Task: estimate the GGA-PBEsol result for AgAu3Ga4Sr2 (P-4m2, #115).
Answer: density of states N(E) averaged over approximately EF ± 0.4 eV 0.453 states/eV per atom

Q: What does r2SCAN meta-GGA give for Ge_Sb in SSbTi2 (R3m, #160) (1 out of 16)?
A: The density of states N(E) averaged over approximately EF ± 0.4 eV is 0.651 states/eV per atom.

Q: What does r2SCAN meta-GGA give for CuNiSn2 (P-3m1, #164)?
A: The density of states N(E) averaged over approximately EF ± 0.4 eV is 0.392 states/eV per atom.

Task: estimate the HSE06 hybrid DFT result for gamma-CuTi (P4/nmm, #129).
Answer: density of states N(E) averaged over approximately EF ± 0.4 eV 0.431 states/eV per atom